Computed values

MoSi2 (I4/mmm) (0.2 at.% excess Si) was studied in PBEsol + dilute-defect thermodynamics (remark: the same calculation in r2SCAN missed its lab check on diffusion in compounds; may not be converged with the cell's size), where its total effective activation energy (vacancy formation plus migration) for diffusion perpendicular to the c axis by Si vacancies at 300 °C equals 4.13 eV, its apparent basal-plane diffusion activation energy at 300 °C, Mo antisite–vacancy complex mechanism, formation plus migration equals 11.46 eV and its Ea,eff(Si_i, basal, 300 °C), formation + migration equals 4.34 eV.